DFT results

## wurtzite AlN (P63mc), Ge on Al's site next to Li on Al's site, in its lowest form at each charge
HSE06 results
remark: the spin is unsure; not checked against measurements
lowest principal value of the elastic dipole tensor for q = +1, E_F = E_VBM (positive = expansive): 1.9 eV
middle principal elastic dipole moment at charge +1, Fermi level at VBM (sign convention: positive expands the crystal): 5.5 eV
largest eigenvalue of the defect force-dipole tensor at charge +1, with the Fermi level at the valence band edge (positive when the defect expands the lattice): 10.9 eV

## α-beryllia, interstitial Pt atom (Pt_i), minimum-energy geometry along the jump path
r2SCAN results
remark: a rival form or path lies close; not checked against measurements
P_min (q = 0), lowest principal value of the elastic dipole tensor P_ij (P > 0 for expansion): 29.9 eV
intermediate principal elastic dipole component, charge 0 (sign convention: positive = expansive): 31.4 eV
elastic dipole tensor, max. principal value (q = 0, > 0 for expansion): 47.1 eV

## monoclinic ZrO2 (P21/c), Cl on O's site next to Ge on Zr's site, in its lowest form at each charge
r2SCAN results
remark: not checked against measurements
lowest principal value of the elastic dipole tensor for q = +1, E_F = E_VBM (positive = expansive): -3.3 eV
middle principal elastic dipole moment at charge +1, Fermi level at VBM (sign convention: positive expands the crystal): 6.2 eV
largest eigenvalue of the defect force-dipole tensor at charge +1, with the Fermi level at the valence band edge (positive when the defect expands the lattice): 18.1 eV

## beta-Ga2O3 (C2/m), Fe on Ga's site next to Sn on Ga's site, in its lowest form at each charge
DD-r2SCAN results
remark: the supercell may bias an open shell's anisotropy; not checked against measurements
P_min (q = 0), lowest principal value of the elastic dipole tensor P_ij (P > 0 for expansion): 11.4 eV
intermediate principal elastic dipole component, charge 0 (sign convention: positive = expansive): 12.6 eV
elastic dipole tensor, max. principal value (q = 0, > 0 for expansion): 16.1 eV

## α-Al2O3 (R-3c), C on Al's site next to Hf on Al's site, in its lowest form at each charge
HSE06 results
remark: not checked against measurements
lowest principal value of the elastic dipole tensor for q = +2, E_F = E_VBM (positive = expansive): 13.3 eV
middle principal elastic dipole moment at charge +2, Fermi level at VBM (sign convention: positive expands the crystal): 13.3 eV
largest eigenvalue of the defect force-dipole tensor at charge +2, with the Fermi level at the valence band edge (positive when the defect expands the lattice): 35.6 eV

## B1 magnesia, B-Sc pair (BMg–ScMg), most favourable atomic arrangement for each defect charge
DD-r2SCAN results
remark: the supercell may bias an open shell's anisotropy; not checked against measurements
lowest principal value of the elastic dipole tensor for q = +1, E_F = E_VBM (positive = expansive): 3.1 eV
middle principal elastic dipole moment at charge +1, Fermi level at VBM (sign convention: positive expands the crystal): 3.7 eV
largest eigenvalue of the defect force-dipole tensor at charge +1, with the Fermi level at the valence band edge (positive when the defect expands the lattice): 12.2 eV

## beta-silicon nitride (#176), C-Hf pair (CSi–HfSi), most favourable atomic arrangement for each defect charge
r2SCAN results
remark: the supercell may bias an open shell's anisotropy; not checked against measurements
lowest principal value of the elastic dipole tensor for q = -1, E_F = E_VBM (positive = expansive): -1.1 eV
middle principal elastic dipole moment at charge -1, Fermi level at VBM (sign convention: positive expands the crystal): 1.4 eV
largest eigenvalue of the defect force-dipole tensor at charge -1, with the Fermi level at the valence band edge (positive when the defect expands the lattice): 28.9 eV

## sinoite (disilicon dinitride oxide), interstitial Hf atom (Hf_i), minimum-energy geometry along the jump path
PBEsol results
remark: the supercell may bias an open shell's anisotropy; not checked against measurements
lowest principal value of the elastic dipole tensor for q = +2, E_F = E_VBM (positive = expansive): -8.4 eV
middle principal elastic dipole moment at charge +2, Fermi level at VBM (sign convention: positive expands the crystal): -0.4 eV
largest eigenvalue of the defect force-dipole tensor at charge +2, with the Fermi level at the valence band edge (positive when the defect expands the lattice): 6.6 eV

## 3C-silicon carbide, Al-vacancy pair (AlSi–VC), most favourable atomic arrangement for each defect charge
HSE06 results
remark: not checked against measurements
P_min (q = 0), lowest principal value of the elastic dipole tensor P_ij (P > 0 for expansion): -2.8 eV
intermediate principal elastic dipole component, charge 0 (sign convention: positive = expansive): -2.6 eV
elastic dipole tensor, max. principal value (q = 0, > 0 for expansion): 10.9 eV

## rhombohedral LAO, Sr substitutional on La (SrLa), most favourable atomic arrangement for each defect charge
DD-r2SCAN results
remark: rough, as the host's stress is far from linear; not checked against measurements
lowest principal value of the elastic dipole tensor for q = -1, E_F = E_VBM (positive = expansive): -0.4 eV
middle principal elastic dipole moment at charge -1, Fermi level at VBM (sign convention: positive expands the crystal): -0.4 eV
largest eigenvalue of the defect force-dipole tensor at charge -1, with the Fermi level at the valence band edge (positive when the defect expands the lattice): 1.2 eV

## zinc-blende GaP (F-43m), Hf on Ga's site, in its lowest form at each charge
DD-r2SCAN results
remark: not checked against measurements
P_min (q = 0), lowest principal value of the elastic dipole tensor P_ij (P > 0 for expansion): 4.4 eV
intermediate principal elastic dipole component, charge 0 (sign convention: positive = expansive): 7.8 eV
elastic dipole tensor, max. principal value (q = 0, > 0 for expansion): 7.8 eV

## diamond cubic silicon, Sb-Si pair (Sb_Si–Si_i), most favourable atomic arrangement for each defect charge
r2SCAN results
P_min (q = 0), lowest principal value of the elastic dipole tensor P_ij (P > 0 for expansion): 6.2 eV
intermediate principal elastic dipole component, charge 0 (sign convention: positive = expansive): 8.8 eV
elastic dipole tensor, max. principal value (q = 0, > 0 for expansion): 29.3 eV

## wurtzite gallium(III) nitride, Ca-Ga pair (Ca_Ga–Ga_i), most favourable atomic arrangement for each defect charge
HSE06 results
remark: not checked against measurements
lowest principal value of the elastic dipole tensor for q = +2, E_F = E_VBM (positive = expansive): 24.6 eV
middle principal elastic dipole moment at charge +2, Fermi level at VBM (sign convention: positive expands the crystal): 26.3 eV
largest eigenvalue of the defect force-dipole tensor at charge +2, with the Fermi level at the valence band edge (positive when the defect expands the lattice): 28.3 eV

## diamond-cubic germanium, In–vacancy pair (InGe–VGe), most favourable atomic arrangement for each defect charge
r2SCAN results
remark: the spin is unsure
lowest principal value of the elastic dipole tensor for q = -1, E_F = E_VBM (positive = expansive): -17.1 eV
middle principal elastic dipole moment at charge -1, Fermi level at VBM (sign convention: positive expands the crystal): -2.1 eV
largest eigenvalue of the defect force-dipole tensor at charge -1, with the Fermi level at the valence band edge (positive when the defect expands the lattice): -2.1 eV

## zinc-blende cadmium telluride (#216), interstitial B atom (B_i), minimum-energy geometry along the jump path
r2SCAN results
remark: not checked against measurements
lowest principal value of the elastic dipole tensor for q = +3, E_F = E_VBM (positive = expansive): 15.1 eV
middle principal elastic dipole moment at charge +3, Fermi level at VBM (sign convention: positive expands the crystal): 15.1 eV
largest eigenvalue of the defect force-dipole tensor at charge +3, with the Fermi level at the valence band edge (positive when the defect expands the lattice): 16.9 eV

## ZrSiO4 (I41/amd), Al on Si's site next to interstitial H, in its lowest form at each charge
HSE06 results
remark: not checked against measurements
P_min (q = 0), lowest principal value of the elastic dipole tensor P_ij (P > 0 for expansion): 3.7 eV
intermediate principal elastic dipole component, charge 0 (sign convention: positive = expansive): 9.2 eV
elastic dipole tensor, max. principal value (q = 0, > 0 for expansion): 12.8 eV

## α-quartz GeO2 (P3121), N on O's site next to Y on Ge's site, in its lowest form at each charge
HSE06 results
remark: the pair may not be bound; the supercell may bias an open shell's anisotropy; not checked against measurements
lowest principal value of the elastic dipole tensor for q = -1, E_F = E_VBM (positive = expansive): 2.5 eV
middle principal elastic dipole moment at charge -1, Fermi level at VBM (sign convention: positive expands the crystal): 6.1 eV
largest eigenvalue of the defect force-dipole tensor at charge -1, with the Fermi level at the valence band edge (positive when the defect expands the lattice): 11.0 eV

## cubic Sc2O3 (Ia-3), Zn on Sc's site next to a vacancy of Sc, in the lowest form on its migration path
r2SCAN results
remark: the pair may not be bound; a rival form or path lies close; not checked against measurements
lowest principal value of the elastic dipole tensor for q = -4, E_F = E_VBM (positive = expansive): 10.4 eV
middle principal elastic dipole moment at charge -4, Fermi level at VBM (sign convention: positive expands the crystal): 11.4 eV
largest eigenvalue of the defect force-dipole tensor at charge -4, with the Fermi level at the valence band edge (positive when the defect expands the lattice): 18.3 eV

## low quartz (silicon dioxide), Ga-N pair (GaSi–NO), most favourable atomic arrangement for each defect charge
HSE06 results
remark: the supercell may bias an open shell's anisotropy; depends on the cell's size; not checked against measurements
lowest principal value of the elastic dipole tensor for q = +1, E_F = E_VBM (positive = expansive): -22.1 eV
middle principal elastic dipole moment at charge +1, Fermi level at VBM (sign convention: positive expands the crystal): 5.9 eV
largest eigenvalue of the defect force-dipole tensor at charge +1, with the Fermi level at the valence band edge (positive when the defect expands the lattice): 11.6 eV

## B4 zinc(II) oxide, Pd substitutional on Zn (PdZn), most favourable atomic arrangement for each defect charge
HSE06 results
remark: not checked against measurements
P_min (q = 0), lowest principal value of the elastic dipole tensor P_ij (P > 0 for expansion): 3.0 eV
intermediate principal elastic dipole component, charge 0 (sign convention: positive = expansive): 3.7 eV
elastic dipole tensor, max. principal value (q = 0, > 0 for expansion): 7.9 eV

## HZO (#7), La-Mg pair (LaHf–MgHf), chemically ordered alloy, most stable configuration at every charge state
HSE06 results
remark: not checked against measurements
lowest principal value of the elastic dipole tensor for q = -1, E_F = E_VBM (positive = expansive): 4.4 eV
middle principal elastic dipole moment at charge -1, Fermi level at VBM (sign convention: positive expands the crystal): 22.2 eV
largest eigenvalue of the defect force-dipole tensor at charge -1, with the Fermi level at the valence band edge (positive when the defect expands the lattice): 26.0 eV

## monoclinic HfO2 (P21/c), Ca on Hf's site next to interstitial Cu, in its lowest form at each charge
DD-r2SCAN results
remark: not checked against measurements
lowest principal value of the elastic dipole tensor for q = -1, E_F = E_VBM (positive = expansive): 13.2 eV
middle principal elastic dipole moment at charge -1, Fermi level at VBM (sign convention: positive expands the crystal): 19.4 eV
largest eigenvalue of the defect force-dipole tensor at charge -1, with the Fermi level at the valence band edge (positive when the defect expands the lattice): 21.9 eV

## zinc-blende indium(III) phosphide, Ir substitutional on In (IrIn), most favourable atomic arrangement for each defect charge
DD-r2SCAN results
lowest principal value of the elastic dipole tensor for q = +1, E_F = E_VBM (positive = expansive): -8.6 eV
middle principal elastic dipole moment at charge +1, Fermi level at VBM (sign convention: positive expands the crystal): -8.3 eV
largest eigenvalue of the defect force-dipole tensor at charge +1, with the Fermi level at the valence band edge (positive when the defect expands the lattice): -3.0 eV

## zinc-blende AlAs (F-43m), Mn on Al's site, in its lowest form at each charge
HSE06 results
remark: not checked against measurements
P_min (q = 0), lowest principal value of the elastic dipole tensor P_ij (P > 0 for expansion): -2.2 eV
intermediate principal elastic dipole component, charge 0 (sign convention: positive = expansive): 4.1 eV
elastic dipole tensor, max. principal value (q = 0, > 0 for expansion): 4.1 eV